First-principles data

Ba-doped SrTiO3 perovskite (4 Ba replacing Sr per 8 f.u.), one quasi-random cell, (110) film clamped to the lattice of SrRuO3, space group Ama2 | DFT (LDA) (remark: not checked against measurements; functionals give different space groups; for one orientation of the dopants) | strain-induced energy change ΔE from the zero-stress state 11.6 meV per formula unit | average biaxial stress (+ tensile, − compressive) -3.6 GPa | biaxial strain (positive = tensile) -0.94 %